r2SCAN+rVV10 run on USnSe4 (C2/m) finished: magnetic moment per atom = 0.0 Bohr magnetons per atom
r2SCAN+U run on Ce2In5Cl12 (C2/m) finished: magnetic moment per atom = 0.0 Bohr magnetons per atom